Computed values

* Cr2F5 in C2/c, FM: r2SCAN (remark: doubtful: it includes the strain energy of another functional's geometry) ΔE_f -2.9 eV per atom
* SnAs2Te4 in I-4m2: LDA (remark: doubtful: it includes the strain energy of another functional's geometry) ΔE_f 0.1 eV per atom
* HfMnP in P4/nmm: AM05 (remark: doubtful: it includes the strain energy of another functional's geometry) ΔE_f -1.1 eV per atom
* CoIrSi4 in R-3m: PBE ΔE_f -0.5 eV per atom
* In5PAs3Sb in Cm: r2SCAN ΔE_f -0.3 eV per atom
* LiGaO2 in P41212: PBEsol ΔE_f -2.1 eV per atom
* BaFe2HfO6 in P4/mmm: r2SCAN ΔE_f -2.2 eV per atom
* HgCd7S6Se2 in Cm: r2SCAN (remark: doubtful: it includes the strain energy of another functional's geometry) ΔE_f -0.7 eV per atom
* SrAl2TiO6 in P4/mmm: r²SCAN+rVV10 ΔE_f -3.0 eV per atom
* CeMoSi in P4/nmm: MACE-MPA-0 (machine-learned potential) ΔE_f -0.4 eV per atom
* Ta2NbN3 in P3: r2SCAN ΔE_f -1.4 eV per atom
* V2CO in R-3m: r2SCAN (remark: doubtful: it includes the strain energy of another functional's geometry) ΔE_f -1.3 eV per atom
* Si3As4 in P63/m: PET-OMat-S (machine-learned potential) ΔE_f 0.2 eV per atom
* D024 HfPt3: PBEsol ΔE_f -1.1 eV per atom; vs experiment: formation enthalpy = -513 kJ/mol, or -1.33 eV/atom (298 K)
* HfRuSi2 in Pmma: PBE ΔE_f -0.5 eV per atom
* Mg14ZnAl in Amm2: WC (remark: doubtful: it includes the strain energy of another functional's geometry) ΔE_f 0.0 eV per atom
* InSc2AlO6 in R3: LDA (remark: doubtful: it includes the strain energy of another functional's geometry) ΔE_f -3.2 eV per atom
* VNiGeSi in Pmn21: PBEsol ΔE_f -0.2 eV per atom
* K2TeBrF6 in Fm-3m: SevenNet-0 (machine-learned potential) ΔE_f -2.0 eV per atom
* HfZrGe2O8 in Cm: r²SCAN+D3(BJ)-ATM ΔE_f -2.7 eV per atom
* τ-Zr2Ni21B6: PBE ΔE_f -0.4 eV per atom
* WFe2Al in Fm-3m: PBEsol (remark: not the ground state) ΔE_f -0.3 eV per atom
* TiTaAl2 in P4/mmm: PBE ΔE_f -0.3 eV per atom
* InB7P8 in P-6m2: vdW-DF-cx (remark: doubtful: it includes the strain energy of another functional's geometry) ΔE_f 0.3 eV per atom